Simulation summary

B3LYP-D4/C-PCM run on the intermediate in the aqueous cleavage of the Ge-Ge bond of GeH3-GeH3 (a cluster model of germanium) by water (helped by H3PO4), 3 further explicit waters, etchant at 1 mol/L, direct path with no adduct; at this point: with the bond broken and a new group on the center finished: Ge(central)–Ge(leaving) bond length = 5.181 Å, Ge-O bond length (entering group) = 1.855 Å, angle between the newly formed bond and the leaving-group bond = 25 °